{"formula": "Mg4 Rb1 Sr1", "sg": "F4̄3m", "xc": "r2SCAN meta-GGA", "shear modulus (Hill average) [GPa]": 12.37, "Young's modulus (Hill average) [GPa]": 31.06, "elastic constant C11 [GPa]": 35.63, "elastic constant C12 [GPa]": 14.01, "elastic constant C44 [GPa]": 13.52, "Poisson's ratio (Hill average)": 0.256}
{"formula": "K1 Li1 O1", "sg": "F4̄3m", "xc": "r2SCAN meta-GGA", "remark": "doubtful", "hole mass (harmonic mean over directions) [m_e]": 4.218}
{"formula": "Mg1 O5 Si2", "sg": "Cmcm", "xc": "DFT (PBEsol)", "mean electron effective mass [electron masses]": 0.46}
{"formula": "Ir5 Ru1", "sg": "Cmmm", "xc": "DFT (PBEsol)", "lowest optical phonon at the zone centre (negative if imaginary) [cm⁻¹]": 130.1}
{"formula": "6H-SiC", "sg": "P63mc", "case": "at 5 GPa", "xc": "GLLB-SC", "calculated smallest direct gap [eV]": 4.449, "expt.": "SiC (3C, F-43m) at ambient pressure: smallest direct gap 6.0 eV (298 K)"}
{"formula": "Ir1 Mg1 Nb1 Ni1", "sg": "F4̄3m", "xc": "DFT (PBEsol)", "volume [Å³ per atom]": 14.6}
{"formula": "Ca4 O3 Te1", "sg": "Pm3̄m", "xc": "SOGGA", "bulk modulus [GPa]": 68}
{"formula": "Ag2InBiCl6", "sg": "R3", "xc": "r2SCAN meta-GGA", "volume [Å³ per atom]": 28.3}
{"formula": "Al2 Mg1 Pt2 Y1", "sg": "P3̄m1", "xc": "r2SCAN meta-GGA", "formation energy [eV per atom]": -1.05}
{"formula": "Ag2ZnSnS4", "sg": "Pc", "case": "+0.75% biaxial strain in the (001) plane", "xc": "PET-MAD-S 1.6 (machine-learned potential)", "volume [Å³ per atom]": 23.2}
{"formula": "molybdenum(III) oxide", "sg": "R3̄c", "case": "+0.5% axial strain in the [112̄0] direction", "xc": "PBEsol+DMFT", "largest lasting moment of a d shell in the paramagnet [μB]": 0.000, "largest instantaneous moment of a d shell [μB]": 1.627, "mass enhancement of the quasiparticles": 1.140}
{"formula": "Ba1 Mg1 O2", "sg": "P4/mmm", "xc": "DFT (PBEsol)", "volume [Å³ per atom]": 16.4}